compound  case  theory  remark  bond length O-Ru [Å]  bond length O-Si (to the adsorbate) [Å]
(2×2)-O/Ru(0001) (0.25 ML, hcp hollow)  surface O atom (bonded to Ru, and to Si of the adsorbate; 0.9 Å above the adsorbate-free surface's top heavy atom) beside reacted SiI4 (split into ISi (on O and Ru) and 3 × I (on Ru)), coverage 0.99 × 10¹⁴ cm⁻²  r²SCAN+rVV10  other products may be lower  2.08  1.60